Computed values

MoHfP2 (Imm2), -1.2% [100] uniaxial strain by PET-OMat-S (machine-learned potential) → volume 16 Å³ per atom
NbMoS4, sheet, -2% biaxial strain in its plane by PBE → mean distance to the nearest neighbour 2.420 Å, height between the outermost atoms 3.171 Å, shortest distance from Nb to its first shell of neighbours 2.442 Å, longest distance from Nb to its first shell of neighbours 2.461 Å
NiSe (Fm-3m), ε_biax = +1.5% in the (001) plane by PBEsol → density 7.592 g/cm³, mean distance to the nearest neighbour 2.433 Å, shortest distance from Se to its first shell of neighbours 2.433 Å, longest distance from Se to its first shell of neighbours 2.488 Å, strain normal to the (001) plane -0.739 %; vs measured: unstrained NiSe (γ, millerite type, R3m): density = 7.114 g/cm³ (powder, X-ray)
ordered In1.5Ga0.5O3 (R32) by WC (remark: doubtful: it includes the strain energy of another functional's geometry) → energy relative to the R3 order 20.56 meV/atom
NaSb (F-43m) by PET-OMat-S (machine-learned potential) → energy relative to the P21/c structure 883.4 meV/atom
h-BN, P = 1.5 GPa by GFN1-xTB (tight binding) → electron effective mass 0.59 electron masses
BiMnSbTe4, 2D sheet by r2SCAN+rVV10 → magnetic moment 0.7 μB per atom
ordered Sn0.5Ge0.5Se2, 2D sheet by LDA → electron affinity 5.9 eV
ordered Hf0.25Zr0.25Ti0.5S2 (P422) by HSE06 → calculated band gap 1.0 eV
MoTaHfSi6 (P2) by PBE+rVV10L → density of states within about 0.2 eV of the Fermi level 0.286 states/eV per atom
NbSiC2 (R3m) by PBEsol → volume 12 Å³ per atom
Co6TaTi (P4/mmm), shear strain of +3.38% between the [110] and [001] directions by r2SCAN → density of states within about 0.2 eV of the Fermi level 0.805 states/eV per atom, energy relative to the unstrained cell 7.419 meV/atom, shear stress 6.157 GPa
AgMg (P3m1) by LDA → calculated band gap 0.0 eV; vs measured: AgMg (Pm-3m): band gap = 0 eV (metallic, no gap)
LiBiZr2Se6 (Pmm2), at 1.5 GPa by PBEsol (remark: doubtful) → electron effective mass 0.43 electron masses
AlGa4In2As7 (Imm2) by PBEsol → formation energy -0.3 eV per atom
AlGaN2 (P4/mmm) by PET-OMat-S (machine-learned potential) → volume 9 Å³ per atom